| formula | space group | case | theory | remark | calculated band gap [eV] |
|---|---|---|---|---|---|
| rhombohedral Be2Zn5S7 | R3m | +3% equibiaxial strain in (0001) | r²SCAN-L | - | 2.67 |
| Zr2Fe3Ni | R-3m | - | HSE06 | not the ground state | 0.00 |